{"compound": "Al2Pt3La", "space_group": "Cmcm", "system": "(110)-oriented surface, 12.7 Å film", "method": "HSE06 hybrid DFT", "remark": "doubtful: it includes the strain energy of another functional's geometry", "surface energy [J/m²]": 1.51}
{"compound": "TlHf2C MAX phase", "system": "(10-10)-oriented surface, 14.3 Å film", "method": "MS-PBEl", "remark": "doubtful: it includes the strain energy of another functional's geometry", "surface energy [J/m²]": 2.31}